First-principles data

Compound & Symmetry & Case & Functional & Remark & Result \\
\hline
MoZnSb & I4mm & - & r2SCAN+D3(BJ)+SOC & - & density of states within about 0.2 eV of the Fermi level 0.751 states/eV per atom; mean Fermi velocity 2.730 10⁵ m/s \\
CdMg$_{2}$N$_{2}$ & #139 & - & r2SCAN-L & - & density of states within about 0.2 eV of the Fermi level 0.219 states/eV per atom \\
scheelite-type yttrium orthoarsenate & #88 & - & DFT-LDA & - & hole mass (harmonic mean over directions) 1.729 m_e; shear modulus (Hill average) 81.01 GPa; Young's modulus (Hill average) 210.1 GPa; elastic constant C11 293.6 GPa; elastic constant C12 141.4 GPa \\
PdPtMn$_{2}$ & #123 & - & r2SCAN+rVV10 & not the ground state; doubtful: it includes the strain energy of another functional's geometry & formation energy -0.6 eV per atom \\
copper(I) tetracyanoborate (CuBC$_{4}$N$_{4}$) & #215 & -1.5% uniaxial deformation along [001] & HSEsol & - & calculated band gap 4.9 eV \\
InAuHf & #216 & -1% biaxial strain parallel to (001) & DFT (PBEsol) & - & volume 22 Å³ per atom \\
Cu$_{2}$PdLa & #160 & - & PET-OMat-S (machine-learned potential) & - & volume 20 Å³ per atom \\
MoVSe$_{3}$Te & #156 & - & vdW-DF2 & - & density of states within about 0.2 eV of the Fermi level 0.317 states/eV per atom; spin polarisation near the Fermi level -12.90 %; largest spin moment on one atom 1.096 μB \\
BaMg2P2 & I4/mmm & - & DFT-LDA & - & calculated smallest direct gap 1.173 eV \\
Ga$_{3}$Rh$_{2}$PtSc$_{3}$ & #189 & - & DFT (PBEsol) & without LO-TO splitting & highest zone-center phonon frequency 247 cm⁻¹ \\
CuAuSrGe$_{2}$ & #119 & (001) plane strained biaxially by +2.25%, remaining dimensions unchanged & DFT-LDA & - & density of states within about 0.2 eV of the Fermi level 0.316 states/eV per atom; energy relative to the unstrained cell 9.956 meV/atom; mean in-plane stress, positive in tension 3.898 GPa \\
PbSi$_{3}$CGe$_{3}$ & #25 & - & DFT-LDA & - & volume 20 Å³ per atom \\
AlGa$_{3}$N$_{3}$As & #8 & - & r2SCAN meta-GGA & - & formation energy -0.5 eV per atom \\
CdFeRhSc & #216 & - & r2SCAN meta-GGA & - & density of states within about 0.2 eV of the Fermi level 1.382 states/eV per atom; mean Fermi velocity 1.847 10⁵ m/s; spin polarisation near the Fermi level -64.74 %; largest spin moment on one atom 2.962 μB \\
PtNiCl$_{6}$ & #148 & - & r2SCAN meta-GGA & - & largest spin moment on one atom 1.555 μB \\
Al$_{2}$SiTe & #122 & - & AM05 & doubtful: it includes the strain energy of another functional's geometry & formation energy -0.1 eV per atom \\
CMoNTi$_{3}$ & Amm2, #38 & - & vdW-DF & - & volume 13 Å³ per atom \\
ZnCu$_{2}$GeTe$_{2}$S$_{2}$ & #42 & - & SevenNet-0 (machine-learned potential) & - & bulk modulus 55 GPa \\
Pd$_{3}$Sc$_{2}$Mg & #123 & at 2.5 GPa & MACE-MPA-0 (machine-learned potential) & - & lowest optical phonon at the zone centre (negative if imaginary) 81.55 cm⁻¹ \\
Al$_{2}$In$_{2}$SbAs$_{3}$ & #115 & -0.75% uniaxial deformation along [001] & MACE-MPA-0 (machine-learned potential) & without LO-TO splitting & highest zone-center phonon frequency 318 cm⁻¹ \\
CuSnP & #189 & - & HSE06 hybrid DFT & - & volume 18 Å³ per atom \\
Co$_{2}$CaSiSb & #107 & - & BEEF-vdW & - & density of states within about 0.2 eV of the Fermi level 0.692 states/eV per atom \\
Al$_{3}$Fe$_{2}$Mn & #123 & at 8 GPa & DFT (PBEsol) & - & lattice constant a 2.811 Å; lattice constant c 8.627 Å; density 6.030 g/cm³; mean distance to the nearest neighbour 2.431 Å; shortest distance from Mn to its first shell of neighbours 2.519 Å; longest distance from Mn to its first shell of neighbours 2.908 Å \\
VNbN$_{2}$ & #26 & - & DFT (PBEsol) & - & bulk modulus 339 GPa \\
Al$_{4}$Ga$_{3}$ZnLa$_{2}$ & #115 & - & DFT (PBEsol) & - & formation energy -0.5 eV per atom \\
Sc$_{4}$O$_{4}$I$_{3}$Br & #8 & - & SevenNet-0+D3(BJ) (machine-learned potential) & - & volume 21 Å³ per atom \\
Sc2NbVSi2 & P-4m2 & - & r2SCAN+D3(BJ) & doubtful & largest spin moment on one atom 0.322 μB \\
ZnHg$_{2}$Cd$_{3}$S$_{6}$ & #156 & - & r2SCAN meta-GGA & - & mean electron effective mass 0.11 electron masses \\
AlZn$_{3}$La$_{2}$ & #8 & - & DFT-LDA & - & formation energy -0.4 eV per atom \\
Al$_{4}$Ga$_{3}$InN$_{8}$ & #160 & - & HISS & - & volume 11 Å³ per atom \\
LuCN$_{2}$F & #63 & - & DFT-LDA & - & hole mass (harmonic mean over directions) 0.878 m_e; shear modulus (Hill average) 64.54 GPa; Young's modulus (Hill average) 162.8 GPa; Poisson's ratio (Hill average) 0.261; longitudinal speed of sound in a polycrystal 5.205 km/s \\
AlNaSe$_{2}$ & #160 & - & r2SCAN meta-GGA & - & density 4.085 g/cm³; mean distance to the nearest neighbour 2.682 Å; lattice constant a 3.735 Å; lattice constant c 20.99 Å; mean distance from the Al site to its 6 nearest neighbours 2.577 Å \\